Simulation summary

formula & case & theory & remark & result \\
\hline
adsorbate-free Si(001)-(2x1) & band of the bend of OH bonded to Ge (one mode per cell) at the reacting site after the step H2O(g) → OH* + H* (at neighbouring atoms of two dimers in one row (bare Ge and bare Ge)), 2.4 nm² cell & PBEsol & not checked against measurements; the product may have lower forms & infrared intensity (per cell, field normal to the surface) 32 km/mol \\
hydroxylated α-cristobalite SiO$_2$(101) (single silanols, 4.9 OH/nm²) & band of the bend of CH bonded to two C (mixed with the rock of CH3 bonded to O; the 2nd highest in wavenumber of 8 such; 2 modes per cell) at the reacting site after the step O-H* + SiPh(OMe)3 → O-SiPh(OMe)2* + MeOH, 1.6 nm² cell & PBEsol & not checked against measurements; another conformer than in r2SCAN+rVV10; the product may have lower forms & infrared intensity (per cell, field normal to the surface) 7.0 km/mol \\
NH$_2$/NH-terminated amorphous Si$_3$N$_4$ (4.3 NH$_2$/nm², 4.3 NH/nm²) & band of the C-H stretch of CH3 bonded to N (the 3rd highest in wavenumber of 3 such; one mode per cell) at the reacting site after the step N-H* + Hf(NMe2)4 → N-Hf(NMe2)3* + HNMe2, 1.2 nm² cell & PBEsol & not checked against measurements; one small patch, and a learned potential made the glass; the product may have lower forms; rough, from few k-points & infrared intensity (per cell, summed over both in-plane directions) 47 km/mol \\
hydroxylated (001) surface of monoclinic HfO$_2$ with 7.6 bridging OH groups per nm² & band of the Mo-O stretch of O bonded to Mo (one mode per cell) at the reacting site after the step O-H* + O-MoO2Cl* → (O)2MoO2* + HCl (earlier: MoO2Cl2 binds at O-H and loses Cl as HCl), 1.1 nm² cell & rev-vdW-DF2 & not checked against measurements; the product may have lower forms & infrared intensity (per cell, field normal to the surface) 100 km/mol \\
amorphous InGaZnO4 with 6.9 OH per nm² & band of the bend of OH bonded to Ga and In (the lower in wavenumber of 2 such; one mode per cell) at the reacting site after the step O-ZrCl3* + H2O → O-ZrCl2(OH)* + HCl (earlier: ZrCl4 binds at O-H and loses Cl as HCl), 1.2 nm² cell & r²SCAN+rVV10 & not checked against measurements; one small patch, and a learned potential made the glass; other bonds also changed, which the equation doesn't show; the product may have lower forms & infrared intensity (per cell, field normal to the surface) 0.6 km/mol \\